Simulation summary

Compound & Space group & Functional & Remark & Excess enthalpy over a mechanical mixture of C2/m Cs2Sr2STe2 and C2/m K2Sr2STe2 [meV per atom] \\
\hline
monoclinic CsKSr2STe2 & Cm & DFT-PBEsol & doubtful: the cell and its end members may not have kept one structure & 7.685 \\